DFT results

formula & space group & theory & result \\
\hline
NiSr2P & R3m & r²SCAN+rVV10 & width of hyperbolic range 0.64 eV; mean interband ε2 from 800 to 2500 nm 16 \\
LaSi3 & P63/mmc & r²SCAN & permittivity at 633 nm (ε1) -0.56; permittivity at 633 nm (ε2) 26 \\
RbC4N5 & P21/c & r²SCAN shifted to the HSE06 gap & onset of direct absorption at 1 per μm 5.03 eV; calculated onset above band gap 0.04 eV; onset of direct absorption at 10 per μm 5.08 eV; direct absorption at 589 nm 0.00 per μm; efficiency of an ideal solar cell 0.5 μm thick by direct absorption 0.0 % \\
SnThTe3 & P21/m & r²SCAN+rVV10 shifted to the HSE06 gap & calculated onset above band gap 0.21 eV; onset of direct absorption at 10 per μm 1.74 eV; direct absorption at 589 nm 21 per μm; efficiency of an ideal solar cell 0.5 μm thick by direct absorption 27.3 % \\
Mo2ScNa3O6 & C2/m & r²SCAN+U shifted to the HSE06 gap & onset of direct absorption at 1 per μm 3.81 eV; calculated onset above band gap 0.22 eV; onset of direct absorption at 10 per μm 3.87 eV; direct absorption at 589 nm 0.00 per μm; efficiency of an ideal solar cell 0.5 μm thick by direct absorption 0.3 % \\
RbUOsO6 & Imma & r²SCAN & Curie Weiss temperature -509 K \\
Ra2PoF2 & I4/mmm & HSE & calculated band gap 2.60 eV \\
NiTlP3O9 & R3 & r²SCAN+U & hole mass (in the ab plane) 6.6 m_e; hole mass (along c) 6.8 m_e \\
In3Hf5B & P63/mcm & r²SCAN & nearest neighbours (Hf–B) 2.40 Å; nearest neighbours (Hf–Hf) 2.86 Å; nearest neighbours (Hf–In) 2.94 Å \\
Fr2AsBr5 & I4mm & r²SCAN+rVV10 & distance to the next valence band 0.63 eV \\
AlIrZr & P-62m & r²SCAN & shear modulus 47.7 GPa; Young's modulus 131 GPa; Poisson ratio 0.38; density 9.91 g/cm³; hydrostatic bulk modulus 177 GPa; universal anisotropy index 4.2 \\
SnBaBr6 & C2/m & r²SCAN+rVV10 & calculated band gap 1.16 eV \\
TbAsS & Pnma & r²SCAN & interband ε2 (3 eV) 7.7; interband ε2 (5 eV) 9.8 \\
Eu2NH & R-3m & r²SCAN & volume 17.3 Å³/atom \\
ordered Mg0.2Hg0.8Se & P3m1 & r²SCAN+rVV10 & bulk modulus 52 GPa \\
Sr2Pt3CuSi4 & P-4m2 & r²SCAN & mean Bader charge (Sr) 1.39 e; mean Bader charge (Pt) -1.68 e; mean Bader charge (Cu) -0.13 e; mean Bader charge (Si) 0.60 e \\